First-principles data

compound; space group; case; method; remark; result
sodium monophosphide (NaP); -; slab model of the (001) surface, ≈10 Å thick, Na → Cs substitution at the outermost Na sites; LDA; -; ionization energy 1.57 eV
ordered SnS0.2Se0.8(100) slab; C2/m, monoclinic; film thickness 12.1 Å; LDA; -; ionization energy 4.98 eV
Ti3C2As; P63/mmc, hexagonal; neutral Va(Ti) (6-fold site), 48 atoms per supercell, pure elements as reference; r2SCAN+D3(BJ); doubtful: it includes the strain energy of another functional's geometry; formation energy 7.53 eV
Sb8Se3; C2/m, monoclinic; neutral Va(Sb) (site 3 of 4), 44-atom cell, Se-rich growth conditions; r2SCAN+D3(BJ); -; formation energy 0.14 eV
ordered ScBiTe0.5Se0.5; P4mm, tetragonal; -; r²SCAN; -; "density of states within about 0.4 eV of the Fermi energy 0.296 states/eV per atom; alloy formation enthalpy from the P4/nmm parent compounds ScBiTe and ScBiSe 21.88 meV atom⁻¹"
ordered Sn1.5SiGe0.5N4; Cm, monoclinic; -; SevenNet-l3i5+D3(BJ) (machine-learned potential); -; E_f -0.23 eV atom⁻¹
Sr3MgAg8; Cm; neutral Ag vacancy (site 2 of 4), 36-atom cell; HSEsol; -; density of states within about 0.4 eV of the Fermi energy 0.414 states/eV per atom
TiAu2Al; -; (110) film, about 9 Å thick; TASK; -; "density of states within about 0.2 eV of the Fermi energy 0.434 states/eV per atom; spin polarization near the Fermi level 39.43 %; largest local magnetic moment (spin contribution) 1.387 Bohr magnetons"
ordered In0.625Ga0.375Te0.25Se0.75; Cm, monoclinic; two-dimensional (2D) nanosheet, layer count 2; rVV10; -; cleaving energy 0.33 J/m^2
intermetallic ZrPt6Sn; P4/mmm, tetragonal; Si(Sn), site fraction 1/4; r²SCAN; -; "lattice parameter a 3.993 angstrom; c-axis lattice parameter 8.106 angstrom; average of the 12 shortest interatomic distances from the doping site 2.778 angstrom; ΔV_atom/V_atom -0.920 %"
Rb2AgCl7; C2/m; (010) surface, 10.3 Å film; HISS; -; computed band gap Eg 2.17 eV
ScSbSe2Te; Cm, monoclinic; two-dimensional (2D) nanosheet, layer count 1; r2SCAN+rVV10; -; cleaving energy 0.29 J/m^2
Mg2RhIn3; Pmma; neutral Mg vacancy (10-fold site), 24-atom cell; GGA-PBEsol; -; density of states within about 0.4 eV of the Fermi energy 0.416 states/eV per atom
GdHg; Pm-3m; (110) surface, 7.8 Å film; r²SCAN; -; vacuum work function 3.47 eV
titanium germanide (Ti2Ge); -; slab model of the (10-10) surface, ≈12 Å thick, Ti → Zr substitution at the outermost Ti sites; r²SCAN; -; density of states within about 0.2 eV of the Fermi energy 0.693 states/eV per atom
Ba2CuO3; Immm; Ce substituting for Ba, 1 in 10; GGA-PBEsol; -; density of states within about 0.4 eV of the Fermi energy 0.402 states/eV per atom
intermetallic PdCuSn2(11-20) slab; P-3m1, trigonal; film thickness 6.1 Å; r²SCAN; -; computed band gap Eg 0.00 eV
intermetallic Fe3Ga; -; slab model of the (10-10) surface, ≈13 Å thick, Fe → Co substitution at the outermost Fe sites; HSEsol; -; net magnetization 1.97 μB per atom
intermetallic Ag3Cu2Pt2; Fmmm, orthorhombic; -; EAM (force field); doubtful: it relaxed to a cell whose proportions differ from the given one's by over 8%; alloy formation enthalpy from the I4/mmm parent compounds Ag3Cu4 and Ag3Pt4 -13.89 meV atom⁻¹
Ag3TaSe2Te2; Cmm2, orthorhombic; neutral Va(Te), 32-atom host supercell; HSE; -; "computed maximum gap around the Fermi energy 2.030 eV; computed ε(lowest unoccupied) − ε(highest occupied) 2.030 eV"
Ag2CuAl; P4mm; Ga substituting for Al, 1 in 8; r²SCAN; -; energy of substitution 0.35 eV
AuCu2I2Br2; Cmm2, orthorhombic; -; r²SCAN; -; "lattice parameter a 8.111 angstrom; lattice parameter b 8.295 angstrom; c-axis lattice parameter 6.122 angstrom; density ρ 5.947 g/cm^3; mean NN distance 2.511 angstrom; mean Au–neighbor distance (4 nearest neighbors) 2.696 angstrom"
Ti2TaGe6; C222; Ga substituting for Ge (next to 5 Ge, 1 Ta and 4 Ti), 1 in 24; HSE; -; density of states within about 0.4 eV of the Fermi energy 0.289 states/eV per atom
ordered Mg0.8Zn0.2In; P-1, triclinic; neutral Mg(i), 30-atom host supercell; GGA-PBEsol; doubtful: a label or description may not fit the structure that was computed; density of states within about 0.4 eV of the Fermi energy 0.377 states/eV per atom
TaNb2Si6; C222; -; r²SCAN; -; E_f -0.51 eV atom⁻¹
intermetallic Sc3Ru2Co; -; slab model of the (110) surface, ~9 Å slab cut parallel to {110} of the cubic parent structure, with Ni occupying the outermost Co sites; HSE; -; computed band gap Eg 0.00 eV
Sr2ZnPAs; Cmc21; (100) surface, 4.2 Å film; GAM; doubtful: it includes the strain energy of another functional's geometry; surface energy 0.63 J/m^2
intermetallic ZrPdIn2; P4/mmm, tetragonal; -; r²SCAN; -; "lattice parameter a 3.240 angstrom; c-axis lattice parameter 7.494 angstrom; density ρ 9.020 g/cm^3; mean NN distance 2.893 angstrom; mean Pd–neighbor distance (8 nearest neighbors) 2.821 angstrom"
strontium lanthanum copper arsenide (SrLaCu2As2); P-3m1, trigonal; Ba(Sr), site fraction 1/4; SG4; doubtful: it includes the strain energy of another functional's geometry; energy of substitution 0.21 eV
Co9PdB4P2; Cmme, orthorhombic; intermediate pair; r²SCAN; -; "density of states within about 0.4 eV of the Fermi energy 0.591 states/eV per atom; spin polarization near the Fermi level -38.38 %; net spin magnetization integrated over the cell 20.18 Bohr magnetons; largest local magnetic moment (spin contribution) 1.197 Bohr magnetons; binding energy Eb of the defect pair (negative for attraction) -0.097 eV"
AlNbO4; I41md; (100) surface, 9.7 Å film; GGA-PBEsol; -; ionization energy 7.38 eV
Ti3AsSe3(0001) slab; P63/m, hexagonal; film thickness 8.8 Å; TM; -; vacuum work function 4.46 eV